Calculations on Li5BiO in F-43m with GGA-PBEsol yield a lattice constant a of 7.814 Å, a density of 3.615 g/cm³, a mean distance to the nearest neighbour of 2.134 Å, a shortest distance from Li to its first shell of neighbours of 1.692 Å and a longest distance from Li to its first shell of neighbours of 3.384 Å. Calculations on cubic ordered LiI₀.₇₅Cl₀.₂₅ in Pm3̄m, No. 221 with GGA-PBE yield a lattice constant a of 5.857 Å, a density of 3.668 g/cm³ and a mean distance to the nearest neighbour of 2.929 Å. Calculations on a two-dimensional crystal of ordered Sc₂Se₀.₅S₂.₅ with GGA-PBE yield a lattice constant a of 3.534 Å, a lattice constant b of 13.88 Å, a mean distance to the nearest neighbour of 2.498 Å and a height between the outermost atoms of 6.298 Å. Calculations on tetragonal BaCaVO₄ in I4mm, No. 107 with DFT-LDA yield a lattice constant a of 3.790 Å, a lattice constant c of 12.63 Å, a density of 5.350 g/cm³ and a mean distance to the nearest neighbour of 2.080 Å. Calculations on Zr3STe5 in P3m1 (-1% biaxial strain in the (0001) plane) with PBE+D3(BJ) yield a lattice constant a of 3.796 Å, a lattice constant c of 19.45 Å, a density of 6.455 g/cm³, a mean distance to the nearest neighbour of 2.809 Å, a shortest distance from S to its first shell of neighbours of 2.554 Å and a longest distance from S to its first shell of neighbours of 2.554 Å. Calculations on rhombohedral ordered Sc₀.₈In₀.₂N in R3̄m, No. 166 with GGA-PBE yield a lattice constant a of 3.226 Å, a lattice constant c of 39.21 Å, a density of 5.142 g/cm³ and a mean distance to the nearest neighbour of 2.264 Å. Calculations on monoclinic Hf₃Zr₂TiN₆ in Cm, No. 8 with GGA-PBE yield a lattice constant a of 13.96 Å, a lattice constant b of 3.191 Å, a lattice constant c of 6.383 Å, a density of 10.19 g/cm³, a mean distance to the nearest neighbour of 2.223 Å and a β of the conventional cell of 103.1 °. Calculations on tetragonal Ba₂ZrTiO₆ in P4/mmm, No. 123 (+1% equibiaxial strain in (110)) with r²SCAN yield a lattice constant a of 5.796 Å, a lattice constant c of 4.168 Å, a density of 6.046 g/cm³, a mean distance to the nearest neighbour of 2.195 Å, a shortest distance from Ti to its first shell of neighbours of 1.965 Å and a longest distance from Ti to its first shell of neighbours of 2.084 Å. Calculations on orthorhombic ordered Sn₀.₅Ge₀.₅O₂ in Cmmm, No. 65 (+2.4% strain applied along the [010] axis) with GGA-PBEsol yield a lattice constant a of 6.476 Å, a lattice constant b of 6.718 Å, a lattice constant c of 3.032 Å, a density of 6.428 g/cm³, a mean distance to the nearest neighbour of 1.938 Å and a shortest distance from Ge to its first shell of neighbours of 1.901 Å. Calculations on tetragonal NaNiVF₆ in P4₂nm, No. 102 with PBE+U yield a lattice constant a of 4.863 Å and a lattice constant c of 9.577 Å. Calculations on Dy9Cr4P in P63/mmc with GGA-PBE yield a lattice constant a of 9.006 Å and a lattice constant c of 9.563 Å. Calculations on tetragonal ordered W₀.₅Mo₀.₅O₃ in P4cc, No. 103 (-0.5% equibiaxial strain in (001)) with GGA-PBEsol yield a lattice constant a of 5.171 Å, a lattice constant c of 7.963 Å, a density of 5.861 g/cm³, a mean distance to the nearest neighbour of 1.814 Å, a shortest distance from O to its first shell of neighbours of 1.715 Å and a longest distance from O to its first shell of neighbours of 1.900 Å. With GGA-PBE, we obtain for rhombohedral ScGaO₃ in R3c, No. 161 (+2% equibiaxial strain in (0001)) a lattice constant a of 5.334 Å, a lattice constant c of 13.73 Å, a density of 4.789 g/cm³, a mean distance to the nearest neighbour of 1.999 Å, a shortest distance from Sc to its first shell of neighbours of 2.110 Å and a longest distance from Sc to its first shell of neighbours of 2.196 Å. With GGA-PBEsol, we obtain for B2 NiMn in Pm-3m a lattice constant a of 2.869 Å, a density of 7.989 g/cm³ and a mean distance to the nearest neighbour of 2.485 Å. Experimentally, it has a = 2.97 Å (β, cubic, powder, precipitate isolated from aged Fe-Ni-Mn martensite, X-ray diffraction). Calculations on triclinic MgCdHg₃ZnTe₆ in P1, No. 1 (+3.6% strain applied along the [010] axis) with r²SCAN yield a lattice constant a of 7.457 Å, a lattice constant b of 8.190 Å, a lattice constant c of 7.893 Å, a density of 6.323 g/cm³, a mean distance to the nearest neighbour of 2.760 Å and a shortest distance from Mg to its first shell of neighbours of 2.786 Å. Calculations on monoclinic PtNiO₄ in C2/m, No. 12 (-2% equibiaxial strain in (100)) with PBE+D3(BJ) yield a lattice constant a of 9.040 Å, a lattice constant b of 2.937 Å, a lattice constant c of 5.064 Å, a density of 8.021 g/cm³, a mean distance to the nearest neighbour of 1.911 Å and a shortest distance from O to its first shell of neighbours of 1.878 Å.